* Cs3PSeS2 (Cm, No. 8), Cm configuration, 33% heteroatomic pairs: SCAN (remark: doubtful: it includes the strain energy of another functional's geometry) heat of formation -1.1 eV/atom
* Hf3Zr3PtSb2 (P-62m, No. 189): MS0 heat of formation -0.8 eV/atom